formula & system & functional & remark & free energy change of the reaction at 25 °C with every gaseous species at 1 bar [eV] & free energy change of the reaction at 400 °C with every gaseous species at 1 bar [eV] & free energy change of the reaction at 900 °C with every gaseous species at 1 bar [eV] \\
\hline
Si32C16O48H32 model of organosilicate glass (SiCOH) in which one bridge in four is CH2 & reaction Si-C + HF → Si-F + H-C of one molecule with one Si-C bond, one bond selected for low ETS, r = 1.85 Å, θ(Si–C–X) = 107°/108°/120°, nearest neighbors of attacked Si: 2 O and 2 C, of leaving C: 2 H and 2 Si & r²SCAN+rVV10 & this method missed its lab check on reaction energies; the glass is a bond-switching model & -1.09 & -0.56 & 0.13 \\